Task: estimate the ωB97M-V/SMD//B3LYP-D4 with no outer waters result for [Ba(H2O)9]2+ in water (tricapped trigonal prismatic, singlet).
Answer: q_IAO(Ba) 1.83 e, IAO group charge averaged over the water ligands 0.02 e and max q_IAO(H) 0.421 e